Calculated properties

crystal, case, method, remark, result
rutile TiO2, "Cu substitutional on Ti, charge -2, spin 1/2, about C2h symmetry, nucleus: O with 2 Ti at 1.85 Å and 1 Cu at 2.09 Å, 2.09 Å from the atom with the most spin, mean of 2 alike", r2SCAN on HSE06 geometries, -, oxygen-17 quadrupole coupling constant (QCC) -1.86 MHz; net spin within the atom's Voronoi cell 0.011 electrons
2H-phase MoS2 (P63/mmc) with 6.25% substitution of N for S (dopant density 2.3×10²¹ cm⁻³), "layered crystal in bulk form, neutral dopant superlattice, r2SCAN+rVV10 cell parameters of the undoped host, SOC excluded", HSE06 on r2SCAN+rVV10 geometries, not checked against measurements; its carriers are neither clearly free nor bound, "shift of the conduction band minimum on doping, referenced to the host atomic cores 0.147 eV; spectral weight retained by the conduction band edge 87 %; fraction of the conduction band edge state on nitrogen 0.8 %"
"rearranged form of bare monoclinic HfO2(001), after adsorbing 8.5 HCl per nm²", "removal of one surface atom as H2O(g), 1.05 nm² cell", HSE06//r2SCAN+rVV10, "not checked against measurements; a rebuilt layer, which a real surface needn't reach; an upper bound", "removal energy of the most easily removed site found, with surface species providing any ligands 2.10 eV"
gaseous ZnMe(OAc), name: (acetato)(methyl)zinc, r2SCAN-D4//ωB97X-D3(BJ), not checked against measurements; the ion is at best metastable, adiabatic electron affinity E_ea 0.08 eV; anion vertical electron detachment energy (VEDE) 1.16 eV